Simulation summary

Crystal & Symmetry & Theory & Lowest optical phonon at the zone centre (negative if imaginary) [cm⁻¹] \\
\hline
ScPd4Au3 & I4/mmm & SevenNet-0 (machine-learned potential) & 69.42 \\
Ti2NbCo3 & Imma & PBEsol & -26.47 \\